Task: estimate the r2SCAN result for cubic Ti3TaC4 (Pm-3m, cubic).
Answer: volume 10.4 Å³/atom

Task: estimate the r2SCAN+U result for orthorhombic V2MoO4 (Imma, orthorhombic).
Answer: energy of formation -2.16 eV/atom